{"formula": "KNbO3(010) with an YGa2(10-11) overlayer", "xc": "r2SCAN+rVV10", "shortest distance across [Å]": 2.13, "interface dipole [eV]": 0.0335}